First-principles data

[r2SCAN+rVV10] bare Si0.5Ge0.5(100), with buckled dimers (p(2×2)), surface Ge atom (bonded to 2 Si and Ge, and to Hf of the adsorbate; 0.2 Å below the adsorbate-free surface's top heavy atom; one of 2 alike) beside intact adsorbed HfCl4, coverage 0.82 per nm² (remark: one random arrangement of the alloy): d_min(Ge–Si) = 2.44 Å, longest Ge–Si bond = 2.46 Å, Ge–Ge bond length = 2.51 Å, Ge–Hf bond length to the adsorbate = 2.98 Å